Simulation summary

Task: estimate the r²SCAN result for Pd9GaSn2 [P4/mmm].
Answer: 5s-projected electron count per Sn site in the occupied bands 1.4, band center ε_5s − EF of occupied Sn states -7.51 eV, 5p-projected electron count per Sn site in the occupied bands 2.4 and band center ε_5p − EF of occupied Sn states -4.17 eV

Task: estimate the r2SCAN+rVV10 result for monoclinic C7H17NaO10 [P21].
Answer: 1s-projected electron count per H site in the occupied bands 0.5, barycentre of the filled part of the H 1s band referenced to the valence band edge Ev -5.60 eV, 2p-projected electron count per C site in the occupied bands 2.4, barycentre of the filled part of the C 2p band referenced to the valence band edge Ev -5.10 eV, 2p-projected electron count per O site in the occupied bands 4.8 and barycentre of the filled part of the O 2p band referenced to the valence band edge Ev -3.45 eV

Q: What does r²SCAN give for rhombohedral PdAuSe2 [R-3m]?
A: The 4d-projected electron count per Pd site in the occupied bands is 8.8, the band center ε_4d − EF of occupied Pd states is -3.78 eV, the 5d-projected electron count per Au site in the occupied bands is 9.6, the band center ε_5d − EF of occupied Au states is -3.48 eV, the 4p-projected electron count per Se site in the occupied bands is 4.4 and the band center ε_4p − EF of occupied Se states is -3.91 eV.

Task: estimate the r2SCAN+rVV10 result for tetragonal tetrafluorogermane (GeF4) [I4/mmm].
Answer: 4s-projected electron count per Ge site in the occupied bands 0.5, barycentre of the filled part of the Ge 4s band referenced to the valence band edge Ev -7.49 eV, 4p-projected electron count per Ge site in the occupied bands 0.7, barycentre of the filled part of the Ge 4p band referenced to the valence band edge Ev -4.72 eV, 2p-projected electron count per F site in the occupied bands 5.6 and barycentre of the filled part of the F 2p band referenced to the valence band edge Ev -2.23 eV

Task: estimate the r2SCAN+rVV10 result for triclinic C4H10TeS2Br4 [P1].
Answer: 2p-projected electron count per C site in the occupied bands 3.4, 1s-projected electron count per H site in the occupied bands 0.6, barycentre of the filled part of the H 1s band referenced to the valence band edge Ev -5.41 eV, 5s-projected electron count per Te site in the occupied bands 2.0, barycentre of the filled part of the Te 5s band referenced to the valence band edge Ev -10.96 eV and 5p-projected electron count per Te site in the occupied bands 2.9

Task: estimate the r²SCAN result for rhombohedral La4Zn3Sn [R-3m].
Answer: 5d-projected electron count per La site in the occupied bands 2.5, band center ε_5d − EF of occupied La states -1.61 eV, 4f-projected electron count per La site in the occupied bands 0.2, band center ε_4f − EF of occupied La states -0.99 eV, 3d-projected electron count per Zn site in the occupied bands 9.9 and band center ε_3d − EF of occupied Zn states -7.16 eV

Task: estimate the r²SCAN result for orthorhombic iron monoboride (FeB) [Cmcm].
Answer: 3d-projected electron count per Fe site in the occupied bands 6.7, band center ε_3d − EF of occupied Fe states -3.24 eV, 2p-projected electron count per B site in the occupied bands 2.7 and band center ε_2p − EF of occupied B states -5.87 eV

Q: What does r²SCAN give for Mg30ZnSnO32 [P4/mmm]?
A: The 2p-projected electron count per O site in the occupied bands is 5.5 and the barycentre of the filled part of the O 2p band referenced to the valence band edge Ev is -5.12 eV.

Q: What does r²SCAN give for monoclinic Pd3Bi2As2 [P21/c]?
A: The 4d-projected electron count per Pd site in the occupied bands is 9.2, the band center ε_4d − EF of occupied Pd states is -3.67 eV, the 6s-projected electron count per Bi site in the occupied bands is 1.9, the band center ε_6s − EF of occupied Bi states is -11.00 eV, the 6p-projected electron count per Bi site in the occupied bands is 3.0 and the band center ε_6p − EF of occupied Bi states is -3.18 eV.

Task: estimate the r²SCAN result for LaYPt10 [Pmmm].
Answer: 5d-projected electron count per Pt site in the occupied bands 8.9 and band center ε_5d − EF of occupied Pt states -3.42 eV

Task: estimate the r²SCAN result for NbO(AsO4) [P4/n].
Answer: 4d-projected electron count per Nb site in the occupied bands 2.5, barycentre of the filled part of the Nb 4d band referenced to the valence band edge Ev -3.34 eV, 4s-projected electron count per As site in the occupied bands 0.5, barycentre of the filled part of the As 4s band referenced to the valence band edge Ev -8.71 eV, 4p-projected electron count per As site in the occupied bands 1.1 and barycentre of the filled part of the As 4p band referenced to the valence band edge Ev -4.96 eV

Task: estimate the r²SCAN result for Co2Ni3 [R-3m].
Answer: 3d-projected electron count per Co site in the occupied bands 7.7, band center ε_3d − EF of occupied Co states -2.93 eV, 3d-projected electron count per Ni site in the occupied bands 8.8 and band center ε_3d − EF of occupied Ni states -2.39 eV